First-principles data

1. Lu(ClO4)3·3H2O (space group P-1): r2SCAN+rVV10 volume 11.0 Å³/atom
2. Ta24W7Ge (space group Fm-3m): r2SCAN meta-GGA volume 17.3 Å³/atom
3. K2NiF4-type Eu2TiO4: r2SCAN meta-GGA volume 13.3 Å³/atom
4. Y5Sn4 (space group Cmce): r2SCAN meta-GGA volume 28.7 Å³/atom